Formula	Space group	Method	Result
K2S3	Cmc21	PBEsol	lowest optical phonon at the zone centre (negative if imaginary) 62.50 cm⁻¹; mean electronic relative permittivity 4.386; long-wavelength refractive index (mean over directions) 2.094
Co2Ni2GeSi3	Pm	MACE-MPA-0 (machine-learned potential)	lowest optical phonon at the zone centre (negative if imaginary) 143.2 cm⁻¹